Computed values

Compound	Space group	System	measured	Theory	Result
Ra4Ba4PtHf7O24	P3m1, #156	-	-	r²SCAN+rVV10	bulk modulus 149 GPa
AuZn2	I4/mmm, #139	-	-	r²SCAN	root-mean-square Fermi velocity 13.65 10⁵ m/s; plasma frequency along a 8.76 eV; plasma frequency along b 8.76 eV; plasma frequency along c 8.54 eV
GaSe	C2/m	-	GaSe (hexagonal (lamellar)): density 5.01 g/cm³	r²SCAN+rVV10	density 5.00 g/cm³; energy above competing phases 17 meV/atom; cohesive energy 3.53 eV/atom
Ge2SeS	R3m, #160	-	-	r²SCAN+rVV10	density 4.72 g/cm³; energy above competing phases 21 meV/atom; cohesive energy 3.72 eV/atom
InNb6S8	P-3, #147	-	-	r²SCAN	volume 18.3 Å³ per atom
La2MgHfO6	P21/c	temperature: 300	-	Boltzmann equation in the hybrid HSE06	mean lattice thermal conductivity at 300 K by the Boltzmann equation in HSE06 3.76 W/(m K); lattice thermal conductivity in its worst direction at 300 K by the Boltzmann equation in HSE06 3.27 W/(m K); ratio of the best direction's lattice thermal conductivity to the worst's at 300 K by the Boltzmann equation in HSE06 1.27; mean width of the phonons, as a share of their frequency, in HSE06 at 300 K 2.8 %; share of the lattice thermal conductivity that is tunnelling between modes at 300 K by the Boltzmann equation in HSE06 11.21 %
AgCu2TaTe4	P-42m, #111	temperature: 300	-	derived from AMSET without the carriers' screening of phonons (r²SCAN's bands fitted to HSE06's, with spin-orbit coupling), and from the phonons' Boltzmann equation (r²SCAN+rVV10)	peak figure of merit with holes at 600 K for the lattice scaled from 300 K 0.53
Sr2AlIrSbO3	P4/nmm, #129	-	-	r²SCAN	magnetic moment 0.00 μB per atom